Simulation summary

* Ca15OsO16 [Cmcm]: r²SCAN shear elastic modulus 80 GPa, Young's modulus (Y) 198 GPa
* Sr3SiO [Pnma], La_Sr: derived from HSE06, and from a hydrogen-like model (on r2SCAN+rVV10's band mass), and from the study of a defect (r2SCAN+rVV10, against HSE06's band edges) E_form of ionized La at the CBM 0.36 eV
* NaZr4Cu2Si4P2Se2Cl [I4/mmm]: r2SCAN+rVV10 magnetization M 0.00 μB/atom
* PbMg2SnO6 [R3], (10-14) surface: r²SCAN surface formation energy 1.21 J m-2
* BaIrIn6 [P4/mmm], neutral Va_Ba: r²SCAN vacancy-induced Δμ_tot 0.00 μB
* Bi2MgO5 [Pbca]: HSE06 calculated bandgap energy 1.66 eV
* Pb7Cr8PoO32 [P1]: r²SCAN ρ_calc 6.15 g/cm^3, decomposition energy ΔE_d (compound minus competing phases) 32 meV per atom, cohesive energy (E_coh) 4.65 eV atom⁻¹
* Ti2Ni5Pd [P3m1]: r²SCAN magnetization M 0.00 μB/atom
* Tl2La2Ti3O10 [I4/mmm]: r2SCAN+U+rVV10 heat of formation -3.10 eV atom⁻¹
* V7Te10 [P-1], (100) surface: r2SCAN+rVV10 surface formation energy 0.60 J m-2
* GaThSe3 [R-3]: r2SCAN+D4 ρ_calc 6.01 g/cm^3, decomposition energy ΔE_d (compound minus competing phases) 198 meV per atom
* LaHfTaO6 [Pna21]: HSE06 heat of formation -3.46 eV atom⁻¹